N diffusion along the coincidence interface of Rh(111) with Si-terminated 3C-SiC(111), 4:3 heterointerface supercell, azimuthal angle 30°, misfit strain of 0.7% and 0.7% accommodated in SiC by DFT (r2SCAN) (remark: this method missed its lab check; an idealized interface) → substitutional N energy relative to the most stable N site there 1.15 eV, energy penalty for interstitial occupancy by N relative to its most stable state there 0.00 eV
nitrogen diffusion along the Σ9 (221)[1-10] symmetric tilt grain boundary in bcc Mo by DFT-PBEsol (remark: the same calculation in r2SCAN missed its lab check) → substitutional N energy relative to the most stable N site there 0.47 eV, energy penalty for interstitial occupancy by N relative to its most stable state there 0.00 eV